Formula & Space group & System & Method & Remark & Result \\
\hline
tetragonal LiZnPTe$_4$ & I$\bar{4}$, No. 82 & - & BLYP & - & hole mass (harmonic mean over directions) 0.499 m_e \\
rhombohedral MgScGaO$_4$ & R3m, No. 160 & (0001) in-plane biaxial strain of +1.5% & mBJ & - & hole mass (harmonic mean over directions) 1.678 m_e \\
monoclinic HfZr$_2$O$_6$ & C2, No. 5 & - & AM05 & doubtful & hole mass (harmonic mean over directions) 2.143 m_e \\
CdZnTe2 & P-4m2 & +2.4% biaxial strain in the (110) plane, other dimensions held & DFT-r2SCAN & - & hole mass (harmonic mean over directions) 0.204 m_e; energy relative to the unstrained cell 10.53 meV/atom; mean in-plane stress, positive in tension 2.099 GPa \\
rhombohedral CuNbO$_3$ & R$\bar{3}$c, No. 167 & -3.6% strain along [1$\bar{1}$00], no Poisson relaxation & DFT (LDA) & doubtful & hole mass (harmonic mean over directions) 1.748 m_e \\
monoclinic Cd$_2$MnZnTe$_4$ & Cm, No. 8 & - & DFT-PBE & - & hole mass (harmonic mean over directions) 0.174 m_e; largest spin moment on one atom 4.111 μB \\
tetragonal Sr$_2$ZrTiO$_6$ & I4/m, No. 87 & under biaxial strain of +3% in the (110) plane, other dimensions fixed & DFT-PBEsol & doubtful & hole mass (harmonic mean over directions) 1.895 m_e \\
rhombohedral MgB$_2$ZrO$_6$ & R$\bar{3}$, No. 148 & - & DFT-PBE & - & hole mass (harmonic mean over directions) 2.263 m_e \\
cubic Na$_6$CdI$_8$ & Fm$\bar{3}$m, No. 225 & - & r2SCAN+D3(BJ) & doubtful & hole mass (harmonic mean over directions) 1.446 m_e \\
monoclinic Cd$_6$STe$_5$ & Cm, No. 8 & - & DFT-PBE & - & hole mass (harmonic mean over directions) 0.156 m_e \\
orthorhombic CsYCdSe$_3$ & Cmcm, No. 63 & shear strain of +2.4% between the [010] and [001] directions & DFT-PBEsol & - & hole mass (harmonic mean over directions) 0.443 m_e; energy relative to the unstrained cell 0.399 meV/atom; shear stress 0.179 GPa \\
LuGaAl2O6 & R3 & - & DFT-PBE & - & hole mass (harmonic mean over directions) 1.796 m_e; shear modulus (Hill average) 85.23 GPa; Young's modulus (Hill average) 221.2 GPa; elastic constant C11 338.6 GPa; elastic constant C12 161.3 GPa \\
rhombohedral RbGeI$_3$ & R3m, No. 160 & (10$\bar{1}$0) in-plane biaxial strain of +3% & vdW-DF-cx & doubtful: the k-mesh, or the interpolation on it, may be too coarse & hole mass (harmonic mean over directions) 0.113 m_e; energy relative to the unstrained cell 5.860 meV/atom \\
KAu2Br3 & Cmcm & - & DFT (LDA) & doubtful & hole mass (harmonic mean over directions) 0.866 m_e \\
monoclinic NaCu$_7$O$_4$ & C2/m, No. 12 & - & DFT-PBEsol & doubtful & hole mass (harmonic mean over directions) 0.988 m_e \\
orthorhombic SnHfSi$_2$O$_8$ & Imm2, No. 44 & at 5 GPa & DFT-PBEsol & - & hole mass (harmonic mean over directions) 1.532 m_e \\